First-principles data

single Sn adatom at a triangular-microfacet step edge (B step) on the (111) face of Pt
functional: transition-state theory on r²SCAN+rVV10 with PBEsol's prefactor
remark: this method missed its lab check on barriers; the slab's magnetism may be an artefact; the prefactor is assumed, and may be tenfold off
per-path rate constant for interlayer exchange down the step at 25 °C: 2.4 s⁻¹
per-path rate constant for interlayer exchange down the step at 100 °C: 580 s⁻¹
per-path rate constant for interlayer exchange down the step at 250 °C: 310000 s⁻¹
per-path rate constant for interlayer exchange down the step at 400 °C: 9.9e+06 s⁻¹

amorphous Hf2Si2O5N2, reaction Si-N + HCl → Si-Cl + H-N of one molecule with one Si-N bond, at one 1.72 Å bond picked as typical, with the attacked Si bonded to 2 O and 2 N, and the leaving N to 3 Si at angles of 109° and 128° to the bond, in the product
functional: r²SCAN+rVV10
remark: a learned potential made the glass; other bonds change too; the attacked bond doesn't fully break
internuclear distance r between the attacked silicon and the leaving nitrogen: 1.87 angstrom
Si···Cl separation of the attacked centre and the guest molecule's Cl: 2.33 angstrom
Cl(molecule)–H(transferred) distance: 3.71 angstrom
N(leaving)–H(transferred) distance: 1.05 angstrom

3C-GaP, hydrogen–vacancy defect pair (H_i–V_Ga), charge 0, spin 1, about C3v symmetry, nucleus: Ga with 4 P at 2.36 Å, 4.6 Å from the atom with the most spin, mean of 3 alike
functional: DD-PBE0 on HSE06 geometries
spin density integrated over the atom's Voronoi cell: -0.001 electrons

amorphous In-Ga oxide (In:Ga = 1:1), O atom (bonded to 1 In and 2 Ga; 3.79 Å from the defect) at interstitial H (charge -1; as H on metal; nearest metals In at 1.8 Å, In at 2.2 Å, In at 2.5 Å, Ga at 3.0 Å and Ga at 3.2 Å)
functional: LAK on r²SCAN geometries
remark: such values missed their lab check; a learned potential made the glass; usually not the lowest form at this charge
NQCC C_Q for ¹⁷O: 5.21 MHz

MoC (P-6m2, #187), interstitial titanium atom (Ti_i)
functional: r²SCAN
remark: not checked against measurements; it pushes an atom of Mo off its site
E_sol(Ti) vs. bulk Ti: 7.18 eV

Co(CO)(NO)⁻ formation by DEA to Co(CO)(NO)(py) with loss of pyridine in the gas phase, py: pyridine
functional: ωB97M-V//ωB97X-D3(BJ)
remark: not checked against measurements; spin-contaminated
Eth (thermochemical, 0 K): -0.24 eV

oxidation of the Ge–Si bond in the SiGe cluster model Ge(SiH3)2(OH)-SiH3 by H2O2 in aqueous solution, microsolvated by 3 additional H2O, c(etchant) = 1 mol/L, oxidation in multiple steps
functional: PBE0-D3(BJ)/SMD//B3LYP-D4
remark: this method missed its lab check; the change with temperature is unreliable; ωB97M-V's barriers for Ge and SiGe are far above those from measured etch rates
log₁₀(k_TST/s⁻¹) per bond (80 °C, [etchant] = 1 M): -0.7

interstitial Ru in amorphous As2Se3, ground-state site in each structural model, averaged over models
functional: PBEsol on r²SCAN geometries
remark: not checked against measurements; a learned potential made the glass; the guest binds to a flaw of the glass in some cells; inside a band
(2+/4+) charge transition level above the VBM: -0.26 eV

non-crystalline In-Zn oxide of metal composition In:Zn = 1:5, O atom (neighbours Zn at 1.97 Å (which has 4 O), Zn at 2.02 Å (4 O), Zn at 2.02 Å (4 O), In at 2.14 Å (5 O)), defect-free quenched configuration #4, spectral broadening 1 eV, measured ZnO peak used as the energy calibration standard
functional: LAK with a full core hole on r²SCAN geometries
remark: not checked against measurements; a learned potential made the glass
maximum cross-section σ_max of the 1st of 3 O K-edge absorption peaks: 0.99 Mb
O K-edge XAS peak cross-section (peak 2 of 3): 0.69 Mb
maximum cross-section of the 3rd of 3 peaks in the O K-edge absorption spectrum: 0.60 Mb

MnCl2(s) (R-3m), etch reaction MnCl2(s) + CH3SH(g) → MnCl(SCH3)(g) + HCl(g)
functional: ωB97M-V//r²SCAN+rVV10
remark: only r2SCAN+rVV10 has a lab check's verdict
overall reaction energy per removed atom: 3.24 eV

W (Im-3m, #229), rhodium diffusing by the vacancy mechanism, on the W sublattice, in a pair with one W vacancy
functional: r²SCAN
remark: not checked against measurements
migration barrier in all three dimensions: 1.85 eV
E_saddle,max (solute hops) − E_min (solute–vacancy pair): 1.21 eV
solute–vacancy binding enthalpy at 0 K (positive when the pair is bound): 0.64 eV

RuO2 (P42/mnm), P trapped at a vacancy of O, P next to 3 O, host Ru displaced off the lattice sites
functional: r²SCAN
remark: run without spin, though r2SCAN would give the crystal moments
P LVM energy (lowest of 3 modes, fixed host): 66 meV
P vibrational energy ħω (middle of three modes, frozen host lattice): 72 meV
vibrational quantum hν of P in a rigid host (stiffest of three modes): 80 meV